Compound & System & Theory & Remark & Bond dissociation energy at 0 K [eV] \\
\hline
gas-phase dissociation SnCl3(acac) → SnCl2(acac) + Cl & acac: acetylacetonato & ωB97M-V//ωB97X-D3(BJ) & not checked against measurements & 3.51 \\
O atom loss from gaseous TeO2(OH) to form TeO(OH) & - & CCSD(T)//ωB97X-D3(BJ) & not checked against measurements & 2.54 \\
gas-phase dissociation BCl(OMe) → B(OMe) + Cl & - & CCSD(T)//ωB97X-D3(BJ) & not checked against measurements & 3.02 \\
the gas-phase dissociation BMe2(NHMe) → BMe2 + NHMe & - & CCSD(T)//ωB97X-D3(BJ) & not checked against measurements & 5.60 \\
gas-phase dissociation InMe(SMe) → InMe + SMe & - & r2SCAN-D4//ωB97X-D3(BJ) & not checked against measurements & 1.69 \\
gas-phase GeBr homolysis to Ge and Br & - & CCSD(T)//ωB97X-D3(BJ) & not checked against measurements; an atom's spin-orbit lowering may be too small & 3.41 \\
gas-phase dissociation GeH3(NHMe) → GeH3 + NHMe & - & CCSD(T)//ωB97X-D3(BJ) & not checked against measurements & 3.31 \\
gas-phase dissociation SnMe2Et → SnMeEt + CH3 & - & PBE0-D3(BJ)//ωB97X-D3(BJ) & not checked against measurements & 1.70 \\
gas-phase dissociation InMe2(NC4H8) → InMe2 + NC4H8 & ligand: pyrrolidino & PBE0-D3(BJ)//ωB97X-D3(BJ) & not checked against measurements & 2.48 \\
the gas-phase dissociation Mo(C2H4)(CO)3 → Mo(C2H4)(CO)2 + CO & - & ωB97M-V//ωB97X-D3(BJ) & not checked against measurements & 1.75 \\
gas-phase dissociation SiMe3Br → SiMe2Br + CH3 & - & CCSD(T)//ωB97X-D3(BJ) & not checked against measurements & 3.93 \\
gas-phase dissociation WO(OMe)2 → W(OMe)2 + O & - & CCSD(T)//ωB97X-D3(BJ) & not checked against measurements; a ground state's spin is unsure & 7.47 \\